First-principles data

formula & symmetry & case & theory & surface energy σ [J m⁻²] \\
\hline
Na2CuVSe4 & C2 & (100) surface & r²SCAN+rVV10 & 0.26 \\
Zr$_{2}$RuPd$_{2}$(105) & I4/mmm & - & r²SCAN & 1.89 \\
AgBi3 & Imm2 & (031) surface & r²SCAN+rVV10 & 0.47 \\
CsSc$_{3}$S$_{4}$(01-18) & R-3m & - & r²SCAN+rVV10 & 0.56 \\
B33 HfPt(010) & Cmcm & - & r²SCAN & 1.85 \\
SrCaSiO$_{4}$(211) & Pnma & - & r²SCAN & 1.16 \\
Sr4As2Te & I-42d & (321) surface & r²SCAN+rVV10 & 0.76 \\
V$_{6}$MoSe$_{14}$(001) & Cm & - & r²SCAN+D4 & 0.16 \\